Computed values

Formula & Space group & Theory & Remark & Computed band gap Eg [eV] \\
\hline
Ba2PaNpO6 & Fm-3m & r2SCAN & - & 0.0 \\
K2CuVSe4 & Fddd & HSE06 & - & 1.9 \\
RbEu(SeO4)2 & C2/m & r2SCAN & - & 0.7 \\
MgV4O8F4 & P1 & r2SCAN+U & - & 0.9 \\
SrV2O(PO4)2 & Pnma & HSE06 & - & 2.4 \\
SrYCu2O5 & P4/mmm & HSE06 & - & 1.1 \\
PuAgGa & P-6m2 & HSE06 & - & 0.0 \\
Y2Pd5Pt & Pbam & r2SCAN & - & 0.0 \\
BiAsS3 & Pnma & HSE06 & - & 1.2 \\
LaY2RhPd2Sn3 & Amm2 & HSE06 & - & 0.0 \\
Zr4RhSi & P4/mcc & r2SCAN & - & 0.0 \\
Mg2CrO4 & C2/c & HSE06 & - & 2.4 \\
Cu3Ni(OH)6Br2 & R-3m & HSE06 & - & 3.3 \\
AlSeCl & C2/m & HSE06 & - & 4.2 \\
CoAlCl6 & C2 & r2SCAN+U+rVV10 & - & 2.3 \\
La7BCl12 & R-3 & HSE06 & - & 0.0 \\
SrSn3I8 & R-3m & r2SCAN+rVV10 & - & 2.3 \\
Ba3Sr2Au2 & C2/m & r2SCAN & - & 0.0 \\
cubic perovskite rubidium zinc fluoride & - & HSE06 & - & 6.4 \\
Ca2ScOsO6 & P21/c & HSE06 & - & 2.1 \\
CsHgPd2F8 & P-1 & HSE06 & - & 0.7 \\
GdSbO2Br2 & P4mm & HSE06 & - & 2.5 \\
Nb4Fe2N & Fd-3m & r2SCAN & - & 0.0 \\
Ba2CaMoO6 & C2/m & HSE06 & - & 3.5 \\
Sc2ZrNi4Ge4 & Immm & r2SCAN & - & 0.0 \\
Sr2CoPtO6 & P21/c & HSE06 & - & 0.4 \\
RaBe3O4 & P-62c & HSE06 & - & 5.2 \\
Y3ScRh & C2/m & r2SCAN & - & 0.0 \\
Cs3Ag2VCl9 & P-3m1 & HSE06 & - & 0.0 \\
AcRhH6 & R-3m & r2SCAN & - & 2.7 \\
ErPS4 & I41/acd & HSE06 & 4f levels left out & 3.2 \\
Ba2LaTaO6 & C2/m & GW (G0W0 from r2SCAN) & - & 5.6 \\